formula & case & functional & remark & calculated mean energy of the majority-spin Re d level in the gap (above the valence band edge) [eV] & calculated bottom of the majority-spin Re d level in the gap (above the valence band edge) [eV] & calculated top of the majority-spin Re d level in the gap (above the valence band edge) [eV] & filling of the majority-spin Re d level in the gap [%] & share on Re of the majority-spin Re d level in the gap [%] \\
\hline
β-phase Ga2O3 (C2/m) at a doping level of 3.2×10²¹ cm⁻³ (Re substituting for 8.33% of the Ga atoms) & periodic array of neutral dopants, site beside 6 O, at the undoped r2SCAN lattice, no spin-orbit coupling & LAK on r²SCAN geometries & not checked against measurements; dopant states pin the Fermi level, so the carrier count is an estimate & 2.67 & 2.35 & 3.07 & 100 & 78 \\